Benchmark for LuFe2O4 (Pm)

Bulk modulus: calculated: r2SCAN+U 166 GPa | expt.: 170 GPa (M2 monoclinic Pm high-pressure form, powder, 298 K, high-pressure phase, extrapolated to zero pressure, synchrotron XRD)